rhombohedral CoGe2PtSi2 (R-3m) / SevenNet-l3i5 (machine-learned potential) / lowest zone-center optical phonon frequency (negative if imaginary): 63.09 cm^-1
trigonal Si3Sn (P3m1), +2.4% [1-100] uniaxial strain / r²SCAN / lowest zone-center optical phonon frequency (negative if imaginary): 74.84 cm^-1
SeTeW, 2D form, +3% in-plane biaxial strain / MACE-MPA-0 (machine-learned potential) / lowest zone-center optical phonon frequency (negative if imaginary): 127.8 cm^-1
orthorhombic GeO4Si (Cmmm), +1.2% [100] uniaxial strain / GGA-PBE / lowest zone-center optical phonon frequency (negative if imaginary): 188.1 cm^-1 / ⟨ε∞⟩: 3.954
hexagonal La2O3 (P-3m1), sheared by +2.25% between the [1-100] and [11-20] axes / PET-OMAD-S (machine-learned potential) / lowest zone-center optical phonon frequency (negative if imaginary): 115.7 cm^-1
tetragonal C2La, -0.8% [001] uniaxial strain / WC / lowest zone-center optical phonon frequency (negative if imaginary): 293.8 cm^-1
KNaSbNbO6 (F-43m), -1.5% biaxial strain in the (110) plane / GGA-PBE / lowest zone-center optical phonon frequency (negative if imaginary): -79.47 cm^-1 / ⟨ε∞⟩: 4.668 / mean long-wavelength refractive index: 2.161
rhombohedral CdCl2 (R-3m), +1.5% isotropic strain within the (0001) plane / r2SCAN+D3(BJ) / lowest zone-center optical phonon frequency (negative if imaginary): 137.2 cm^-1